Computed values

Q: What does HSE give for FeSi2 (Cmce) (-3% biaxial strain in the (010) plane, other dimensions held)?
A: The mean distance to the nearest neighbour is 2.256 Å, the shortest distance from Fe to its first shell of neighbours is 2.254 Å and the longest distance from Fe to its first shell of neighbours is 2.371 Å.

Q: What does PBEsol+D3(BJ) give for cubic K₂LiGaF₆ (Fm-3m, No. 225) (at 5 GPa)?
A: The mean electron mass is 0.67 m_e.